The reaction O-H* + Hf(NEtMe)4 → O-Hf(NEtMe)3* + HNEtMe (first ligand exchange) on β-phase Ga2O3(010) surface after hydroxylation, with areal densities of 5.8 nm⁻² for terminal OH and 5.8 nm⁻² for bridging OH (1.37 nm² surface cell) was studied in r2SCAN+rVV10, where its H-N distance at the transition state (a bond that the reaction forms) equals 1.44 Å, its Hf-O distance at the transition state (a bond that the reaction forms) equals 2.31 Å, its O-H distance at the transition state (a bond that the reaction breaks) equals 1.12 Å, its Hf-N distance at the transition state (a bond that the reaction breaks) equals 2.20 Å and its lower bound on the transition state's imaginary frequency equals 609 cm-1.